DFT results

When TiCuAg2 (P4/mmm) (at a pressure of 16 GPa) is calculated with r²SCAN, the density of states within about 0.2 eV of the Fermi level is 0.945 states/eV per atom, the mean Fermi velocity is 2.810 10⁵ m/s, the spin polarisation near the Fermi level is 46.72 % and the largest spin moment on one atom is 1.342 μB. When Ti2CS2 (I4/mmm) (at a pressure of 6 GPa) is calculated with r²SCAN (remark: doubtful), the density of states within about 0.2 eV of the Fermi level is 0.253 states/eV per atom. We ran LDA on InLuN2 (P4/mmm) and found that its density of states within about 0.2 eV of the Fermi level is 0.053 states/eV per atom. We ran r²SCAN on bcc Mo and found that its density of states within about 0.2 eV of the Fermi level is 0.567 states/eV per atom and its mean Fermi velocity is 8.304 10⁵ m/s. When SrFe2SnO6 (P4/mmm) is calculated with r2SCAN+rVV10, the density of states within about 0.2 eV of the Fermi level is 0.270 states/eV per atom, the spin polarisation near the Fermi level is 25.85 % and the largest spin moment on one atom is 3.151 μB. When InBi3N4 (Pmmm) is calculated with LAK, the density of states within about 0.2 eV of the Fermi level is 0.050 states/eV per atom. We ran r2SCAN+rVV10 on MnFe4Ni5 (P2/m) and found that its density of states within about 0.2 eV of the Fermi level is 0.561 states/eV per atom, its spin polarisation near the Fermi level is -49.16 % and its largest spin moment on one atom is 3.343 μB. When VNbC2 (R-3m) is calculated with r²SCAN, the density of states within about 0.2 eV of the Fermi level is 0.424 states/eV per atom and the mean Fermi velocity is 4.879 10⁵ m/s.